{"compound": "AlCuNiZr", "space_group": "P-6m2, no. 187", "system": "(11-20) surface plane, t_film = 4.1 Å", "method": "r²SCAN", "surface energy σ [J m-2]": 1.98}
{"compound": "Si6TiV2", "space_group": "C222, no. 21", "system": "(001) surface plane, t_film = 6.4 Å", "method": "PBEsol", "surface energy σ [J m-2]": 2.42}
{"compound": "RuTa3", "space_group": "Fm-3m, no. 225", "system": "(110) surface plane, t_film = 9.0 Å", "method": "HSE06", "remark": "doubtful: it includes the strain energy of another functional's geometry", "surface energy σ [J m-2]": 2.82}
{"compound": "AlFeMn", "space_group": "P4/nmm, no. 129", "system": "(110) surface plane, t_film = 7.9 Å", "method": "PET-OMat-S (machine-learned potential)", "surface energy σ [J m-2]": 2.07}
{"compound": "CdTe (cadmium telluride)", "space_group": "Pbca, no. 61", "system": "(110) surface plane, t_film = 9.0 Å", "method": "vdW-DF3-opt1", "remark": "doubtful: it includes the strain energy of another functional's geometry", "surface energy σ [J m-2]": 0.37}
{"compound": "TiV3", "space_group": "P4/nmm, no. 129", "system": "(100) surface plane, t_film = 6.0 Å", "method": "SevenNet-l3i5 (machine-learned potential)", "surface energy σ [J m-2]": 2.16}
{"compound": "F6SnSr", "space_group": "Fm-3m, no. 225", "system": "(001) surface plane, t_film = 8.7 Å", "method": "r²SCAN+D3(BJ)", "surface energy σ [J m-2]": 0.34}
{"compound": "GaMg2", "space_group": "R32, no. 155", "system": "(10-10) surface plane, t_film = 7.7 Å", "method": "PBEsol", "surface energy σ [J m-2]": 0.74}
{"compound": "As2CuMn2O8", "space_group": "P-1, no. 2", "system": "(001) surface plane, t_film = 18.5 Å", "method": "r²SCAN", "surface energy σ [J m-2]": 0.42}
{"compound": "CdSn3Te4", "space_group": "P4/mmm, no. 123", "system": "(110) surface plane, t_film = 12.4 Å", "method": "HSE06", "remark": "doubtful: it includes the strain energy of another functional's geometry", "surface energy σ [J m-2]": 0.13}
{"compound": "As2Cu4Y", "space_group": "P42/mnm, no. 136", "system": "(100) surface plane, t_film = 3.7 Å", "method": "r²SCAN", "surface energy σ [J m-2]": 1.17}
{"compound": "CoLaN3", "space_group": "P-1, no. 2", "system": "(100) surface plane, t_film = 4.0 Å", "method": "SevenNet-0 (machine-learned potential)", "surface energy σ [J m-2]": 0.37}
{"compound": "Mg2S5Zn3", "space_group": "Imm2, no. 44", "system": "(100) surface plane, t_film = 7.7 Å", "method": "HSE06", "surface energy σ [J m-2]": 0.51}
{"compound": "CaAl2Si2-type As2BaMg2", "system": "(11-20) surface plane, t_film = 6.7 Å", "method": "LDA", "remark": "doubtful: it includes the strain energy of another functional's geometry", "surface energy σ [J m-2]": 0.91}
{"compound": "Ge4Ni3", "space_group": "C2/m, no. 12", "system": "(001) surface plane, t_film = 4.7 Å", "method": "r²SCAN", "surface energy σ [J m-2]": 1.19}
{"compound": "AlPt2Ti", "space_group": "P4/mmm, no. 123", "system": "(110) surface plane, t_film = 8.0 Å", "method": "MS-B86bl", "remark": "doubtful: it includes the strain energy of another functional's geometry", "surface energy σ [J m-2]": 1.83}